the reaction Ru(C6H6)(chd)* → Ru(chd)* + C6H6* on Ru(0001) precovered with 7.5 O per nm² (1.59 nm² cell, chd: 1,3-cyclohexadiene) was studied in rev-vdW-DF2 (remark: this method missed its lab check on clean surfaces' barriers; the clean surface's value is doubtful; DFT didn't follow the whole path; the saddle is mainly another motion than the bond's breaking), where its energy of the transition state less that on the clean surface, both relative to the gas equals 0.41 eV. Within optB88-vdW//rev-vdW-DF2, the reaction MoCp(CO)2(NO)* → Mo(CO)2(NO)* + (Cp)* on Mo(110) precovered with 4.6 H per nm² (surface cell area 1.75 nm²) (remark: the same calculation in rev-vdW-DF2 missed its lab check on clean surfaces' barriers; DFT didn't follow the whole path; the clean surface's value is doubtful) is found to have an energy of the transition state less that on the clean surface, both relative to the gas of 0.15 eV.